Simulation summary

crystal; space group; system; method; remark; result
ordered Sn₀.₂₅Ge₀.₇₅; P3m1, #156; shear strain of +3% between the [11̄00] and [112̄0] directions; PET-MAD-S 1.6 (machine-learned potential); -; lowest optical phonon at the zone centre (negative if imaginary) 39.24 cm⁻¹
ordered Ge₀.₆₂₅Si₀.₃₇₅; P3m1, #156; uniaxial [11̄00] strain of +3.6%; GGA-PBE; -; lowest optical phonon at the zone centre (negative if imaginary) 50.53 cm⁻¹
Cu3Zn; Pm-3m; -; GGA-PBEsol; -; lowest optical phonon at the zone centre (negative if imaginary) 167.1 cm⁻¹
K2TaSbO6; P4/mmm; -; MACE-MPA-0 (machine-learned potential); -; lowest optical phonon at the zone centre (negative if imaginary) 53.70 cm⁻¹
wolframite-type scandium tantalate; -; -3% (001) biaxial strain; GGA-PBEsol; -; lowest optical phonon at the zone centre (negative if imaginary) 113.8 cm⁻¹
Si3Ge2Sn; P3m1; -; PET-MAD-S 1.6 (machine-learned potential); -; lowest optical phonon at the zone centre (negative if imaginary) 37.64 cm⁻¹
CdMgSSe; P3m1, #156; +1.5% biaxial (0001) strain at constant perpendicular cell length; GGA-PBE; -; "lowest optical phonon at the zone centre (negative if imaginary) 50.91 cm⁻¹; mean electronic relative permittivity 5.341; long-wavelength refractive index (mean over directions) 2.311"
Sc₂InBi₃; P6̄m2, #187; -; PET-OMat-S (machine-learned potential); -; lowest optical phonon at the zone centre (negative if imaginary) 46.46 cm⁻¹
Ba₃FeN₃; P6₃/m, #176; -; MACE-MPA-0 (machine-learned potential); -; lowest optical phonon at the zone centre (negative if imaginary) 66.85 cm⁻¹
gallium selenide (GaSe); -; two-dimensional (2D) nanosheet, in-plane strain: +2.4%, biaxial; MACE-MPA-0+D3(BJ) (machine-learned potential); -; lowest optical phonon at the zone centre (negative if imaginary) 55.28 cm⁻¹
ordered In₀.₇₅Ga₀.₂₅As; P4̄3m, #215; in the unit cell of In₃GaSb₄; GGA-PBE; doubtful; lowest optical phonon at the zone centre (negative if imaginary) 51.25 cm⁻¹
rhombohedral barium titanate; -; +2.4% (0001) biaxial strain; PET-OMat-S+D3(BJ) (machine-learned potential); -; lowest optical phonon at the zone centre (negative if imaginary) 140.5 cm⁻¹
AlH3; R-3c; -2.4% biaxial strain in the (0001) plane; r²SCAN; -; lowest optical phonon at the zone centre (negative if imaginary) 325.7 cm⁻¹
InGa3Sb4; R3m; at 8 GPa; r²SCAN; -; lowest optical phonon at the zone centre (negative if imaginary) 21.50 cm⁻¹
KYS₂; R3̄m, #166; uniaxial [11̄00] strain of -1.5%; GGA-PBE; -; "lowest optical phonon at the zone centre (negative if imaginary) 99.65 cm⁻¹; mean electronic relative permittivity 4.803; long-wavelength refractive index (mean over directions) 2.192"
Pb₂NbTiO₆; P4mm, #99; -; MACE-MPA-0 (machine-learned potential); -; lowest optical phonon at the zone centre (negative if imaginary) 38.39 cm⁻¹